crystal	space group	functional	remark	E$_{f}$ [eV/atom]	measured
spinel dimagnesium silicate	-	TPSS	doubtful: it includes the strain energy of another functional's geometry	-2.86	formation enthalpy = -512 kcal/mol (spinel, 298 K)
BeHg$_{2}$Mg$_{2}$Te$_{5}$	R3m, #160	DFT (PBE)	-	-0.41	-